Simulation summary

Within r2SCAN, VNbLaB6 (Amm2, orthorhombic) is found to have a formation energy of -0.58 eV per atom.
Within r2SCAN+rVV10, B3AsSe2 (P3m1) is found to have a formation energy of -0.13 eV per atom.